Q: What does rev-vdW-DF2 give for the reaction AlH3(N(CH3)3)* → AlH2(N(CH3)3)* + H* on Ru(0001) precovered with 13.8 Al per nm² (1.02 nm² cell) (remark: this method missed its lab check on clean surfaces' barriers; the surface itself rearranges; no saddle, as the path falls straight to the products; further bonds break past the saddle; the top lies below the separated reactants or products)?
A: The apparent activation energy along the proposed path, relative to the reactant in the gas phase is -0.97 eV.

Task: estimate the RPBE//rev-vdW-DF2 result for N₂O* dissociation to N₂* + O* at the (110) surface of molybdenum (remark: it probably has a faster way to split; no saddle, as the path falls straight to the products; a reactant or product has no intact minimum).
Answer: apparent activation energy along the proposed path, relative to the reactant in the gas phase -1.90 eV